OsAl [Pm-3m], (110) surface, 6.4 Å film by optB88-vdW -> work function 5.10 eV
Cs3RbTeSSe4 [Cm, no. 8] by DFT (PBEsol) -> formation energy -0.82 eV/atom